Simulation summary

With PBE0-D3(BJ), we obtain for the gas-phase reaction Hf(NMe2)3(O2CH) → HfH(NMe2)3 + CO2 (remark: not checked against measurements) an enthalpy of reaction at 298 K of 174.6 kJ mol⁻¹ and a reaction entropy ΔS_r (298 K, 1 bar) of 142 J/(mol K).
With optB88-vdW//PBE0-D3(BJ), we obtain for the gas-phase reaction Rh(EtCp)(cod) → Rh(CH3)(cod) + cyclo[C(CH2)CHCHCHCH] (cod: 1,5-cyclooctadiene) (remark: not checked against measurements) an enthalpy of reaction at 298 K of 282.4 kJ mol⁻¹.
Calculations on the gas-phase abstraction reaction of CoCl2 with CH3 to give CoCl and CH3Cl with ωB97M-V//ωB97X-D3(BJ) (remark: this method missed its lab check on transition metals' reaction enthalpies) yield a ΔH_rxn at 298 K of 36.4 kJ mol⁻¹, a Gibbs free energy of reaction at 100 °C and 1 bar of 37.2 kJ mol⁻¹, a Gibbs free energy of reaction at 200 °C and 1 bar of 37.3 kJ mol⁻¹, a Gibbs free energy of reaction at 300 °C and 1 bar of 37.7 kJ mol⁻¹ and a Gibbs free energy of reaction at 400 °C and 1 bar of 38.2 kJ mol⁻¹.
With PBE0-D3(BJ), we obtain for the gas-phase reaction BiMe3 + H2O → BiMe2(OH) + CH4 (remark: not checked against measurements) an enthalpy of reaction at 298 K of -32.1 kJ mol⁻¹ and a reaction entropy ΔS_r (298 K, 1 bar) of 2 J/(mol K).
Calculations on the oxidative addition reaction CuCl + SiH4 → CuH(SiH3)Cl in the gas phase with r2SCAN-D4//ωB97X-D3(BJ) (remark: the same calculation in ωB97M-V missed its lab check on transition metals' reaction enthalpies; a species has a lower, rearranged form; a species is a high-lying triplet, not what would really form) yield a ΔH_rxn at 298 K of 127.6 kJ mol⁻¹.
Calculations on the gas-phase reaction Nb(CH3)3Cl2 → Nb(CH3)Cl2 + C2H6 with ωB97M(2)//PBE0-D3(BJ) (remark: not checked against measurements) yield an enthalpy of reaction at 298 K of 76.8 kJ mol⁻¹.
With CCSD(T)//PBE0-D3(BJ), we obtain for the gas-phase reaction AlCl3 + HF → AlFCl2 + HCl an enthalpy of reaction at 298 K of -25.7 kJ mol⁻¹.
Calculations on the gas-phase reaction cyclo[CH(CH3)CH2CH2CH2CH2CH2] → cyclo[CH(CH3)CH2CH2CH2CHCH] + H2 with ωB97M(2)//PBE0-D3(BJ) (remark: not checked against measurements) yield an enthalpy of reaction at 298 K of 126.5 kJ mol⁻¹.
Calculations on gas-phase ligand exchange between WOCl4 and SiH2Cl2 to form WH(O)Cl3 and SiHCl3 with ωB97M-V//ωB97X-D3(BJ) (remark: not checked against measurements) yield a ΔH_rxn at 298 K of -24.4 kJ mol⁻¹, a Gibbs free energy of reaction at 100 °C and 1 bar of -29.6 kJ mol⁻¹, a Gibbs free energy of reaction at 200 °C and 1 bar of -31.1 kJ mol⁻¹, a Gibbs free energy of reaction at 300 °C and 1 bar of -32.6 kJ mol⁻¹ and a Gibbs free energy of reaction at 400 °C and 1 bar of -34.1 kJ mol⁻¹.
With PBE0-D3(BJ), we obtain for the gas-phase reaction In(vinyl)3 → InH(vinyl)2 + C2H2 (remark: not checked against measurements) an enthalpy of reaction at 298 K of 173.8 kJ mol⁻¹ and a reaction entropy ΔS_r (298 K, 1 bar) of 142 J/(mol K).
Calculations on the gas-phase reaction cyclo[C(CCH)CHCHCHCHCH] → cyclo[C(CCH)CHCCHCHCH] + H with r2SCAN+rVV10//PBE0-D3(BJ) yield an enthalpy of reaction at 298 K of 448.4 kJ mol⁻¹.
With ωB97M(2)//PBE0-D3(BJ), we obtain for the gas-phase reaction Co(MeCp)(cod) + NH3 → Co(NH2)(cod) + MeCpH (cod: 1,5-cyclooctadiene) (remark: not checked against measurements; far from the other functionals; a ground state's spin is unsure) an enthalpy of reaction at 298 K of 365.1 kJ mol⁻¹.
With CCSD(T)//ωB97X-D3(BJ), we obtain for the gas-phase abstraction Al(CH3CH(CH3)O)(CH3)2 + OH → Al(CH3CH(CH3)O)(CH2)(CH3) + H2O a ΔH_rxn at 298 K of -82.8 kJ mol⁻¹.
With ωB97M(2)//PBE0-D3(BJ), we obtain for the gas-phase reaction SiHMe(OEt)2 + HF → SiMeF(OEt)2 + H2 an enthalpy of reaction at 298 K of -151.2 kJ mol⁻¹.
Calculations on the gas-phase reaction MoOCl4 + NH3 → MoOCl3(NH2) + HCl with CCSD(T)//PBE0-D3(BJ) (remark: not checked against measurements) yield an enthalpy of reaction at 298 K of 8.7 kJ mol⁻¹.
Calculations on the gas-phase addition Ta((CH3)3CN)(N(CH3)2)3 + N2H4 → Ta((CH3)3CNH)(N(CH3)2)3(NH2NH) with PBE0-D3(BJ)//ωB97X-D3(BJ) (remark: not checked against measurements) yield a ΔH_rxn at 298 K of -58.3 kJ mol⁻¹.
With PW6B95-D3(BJ)//ωB97X-D3(BJ), we obtain for the gas-phase reaction Si(CH3)3(N(CH3)2) + Si(OH)(NH2)3 → Si(CH3)3(OSi(NH2)3) + HN(CH3)2 (second reactant: a molecular model of a silanol on nitride; surface modeled: silicon nitride) (remark: not checked against measurements) a ΔH_rxn at 298 K of -72.7 kJ mol⁻¹.
With PW6B95-D3(BJ)//ωB97X-D3(BJ), we obtain for the gas-phase ligand exchange SiH2Cl2 + SiH3N(CH3)2 → SiHCl2N(CH3)2 + SiH4 (remark: not checked against measurements) a ΔH_rxn at 298 K of -32.9 kJ mol⁻¹.
With PBE0-D3(BJ), we obtain for the gas-phase reaction Ti(nPr)(OMe)3 → TiH(OMe)3 + propene (remark: not checked against measurements) an enthalpy of reaction at 298 K of 124.2 kJ mol⁻¹ and a reaction entropy ΔS_r (298 K, 1 bar) of 162 J/(mol K).
With ωB97M-V//PBE0-D3(BJ), we obtain for the gas-phase reaction Al(CH3)Cl2 → AlCl2 + CH3 (remark: not checked against measurements) an enthalpy of reaction at 298 K of 359.0 kJ mol⁻¹.
With r2SCAN-D4//ωB97X-D3(BJ), we obtain for the silyl-transfer reaction SiH3N(CH3)2 + SiH4 → CH3N(CH3)SiH2SiH3 + H2 in the gas phase (remark: not checked against measurements) a ΔH_rxn at 298 K of 10.5 kJ mol⁻¹.
With ωB97M-V//ωB97X-D3(BJ), we obtain for the gas-phase reaction Ta((CH3)3CN)(N(CH3)2)3 + H2O → Ta((CH3)3CNH)(N(CH3)2)3(OH) (remark: not checked against measurements) a ΔH_rxn at 298 K of -97.3 kJ mol⁻¹, a Gibbs free energy of reaction at 100 °C and 1 bar of -41.8 kJ mol⁻¹, a Gibbs free energy of reaction at 200 °C and 1 bar of -27.3 kJ mol⁻¹, a Gibbs free energy of reaction at 300 °C and 1 bar of -13.2 kJ mol⁻¹ and a Gibbs free energy of reaction at 400 °C and 1 bar of 0.6 kJ mol⁻¹.
With ωB97M(2)//PBE0-D3(BJ), we obtain for the gas-phase reaction Al(C2H5)2(CH3) → Al(C2H5)(CH2)(CH3) + CH3 (remark: not checked against measurements) an enthalpy of reaction at 298 K of 346.5 kJ mol⁻¹.
With rev-vdW-DF2//PBE0-D3(BJ), we obtain for the gas-phase reaction CH2CHOH → CH2CO + H2 (remark: not checked against measurements) an enthalpy of reaction at 298 K of 56.5 kJ mol⁻¹.
With r2SCAN+rVV10//PBE0-D3(BJ), we obtain for the gas-phase reaction [CH3][N]1[SiH]2[N]([CH3])[C]12[CH3] → [CH3][N]1[Si]2[N]([CH3])[C]12[CH3] + H (remark: not checked against measurements) an enthalpy of reaction at 298 K of 288.3 kJ mol⁻¹.
With ωB97M(2)//PBE0-D3(BJ), we obtain for the gas-phase reaction Zn(NEt2)2 → Zn(NHEt)(NEt2) + C2H4 (remark: not checked against measurements) an enthalpy of reaction at 298 K of 85.9 kJ mol⁻¹.
Calculations on the gas-phase reaction Rh(EtCp)(cod) → Rh(cyclo[C(CH2)CHCHCHCH])(cod) + CH3 (cod: 1,5-cyclooctadiene) with ωB97M-V//PBE0-D3(BJ) (remark: not checked against measurements) yield an enthalpy of reaction at 298 K of 335.1 kJ mol⁻¹.
Calculations on the gas-phase reaction Al(CH3)3 + Si(NH2)4 → Al(CH3)2(NH2) + Si(CH3)(NH2)3 (second reactant: a molecular model of an amino group; surface modeled: silicon nitride) with CCSD(T)//ωB97X-D3(BJ) (remark: not checked against measurements) yield a ΔH_rxn at 298 K of -31.0 kJ mol⁻¹.
With ωB97M-V//PBE0-D3(BJ), we obtain for the gas-phase reaction SiH3OCH(CH3)2 → CH3CHCH2 + SiH3OH (remark: not checked against measurements) an enthalpy of reaction at 298 K of 61.9 kJ mol⁻¹.
With r2SCAN+rVV10//PBE0-D3(BJ), we obtain for the gas-phase reaction Co(iPr-amd)2 → CoH(iPr-amd) + CH3CH(CH3)NC(CH3)NC(CH3)CH3 (iPr-amd: N,N'-diisopropylacetamidinate) (remark: not checked against measurements) an enthalpy of reaction at 298 K of 245.2 kJ mol⁻¹.
With ωB97M(2)//PBE0-D3(BJ), we obtain for the gas-phase reaction AlH2(MeCp) → AlH3 + cyclo[C(CH2)CHCHCHCH] (remark: the same calculation in ωB97M-V missed its lab check) an enthalpy of reaction at 298 K of 202.5 kJ mol⁻¹.
With ωB97M(2)//PBE0-D3(BJ), we obtain for the gas-phase reaction HfMe4 + HF → HfMe3F + CH4 an enthalpy of reaction at 298 K of -238.6 kJ mol⁻¹.